Computed values

Within PBEsol, the (100) facet of tetragonal SrTiIr (space group P4/nmm, #129) (6.4 Å thick) is found to have a calculated Eg of 0.00 eV.
trigonal Sr₃SeTe₂ (space group P3̄m1, #164) was studied in HSE06, where its calculated Eg equals 2.50 eV.
Within HSE06, tetragonal Fe₂ZnAl (space group I4̄m2, #119) is found to have a calculated Eg of 0.00 eV.
The (112̄0) facet of rhombohedral PtNiF₂ (space group R3̄m, #166) (7.0 Å thick) was studied in r2SCAN, where its calculated Eg equals 0.00 eV.
The (100) facet of orthorhombic Ag₂GeS₂Se (space group Cmc2₁, #36) (5.9 Å thick) was studied in HSE06, where its calculated Eg equals 2.51 eV.
The (112̄0) facet of rhombohedral SrNiCuSi (space group R3m, #160) (10.1 Å thick) was studied in r2SCAN, where its calculated Eg equals 0.00 eV.
Within HSE06, orthorhombic HfTiGe₂O₈ (space group Imm2, #44) is found to have a calculated Eg of 3.46 eV.
tetragonal Ti₂Nb₂Mo₂CoCu (space group P4̄m2, #115) was studied in HSE06, where its calculated Eg equals 0.00 eV.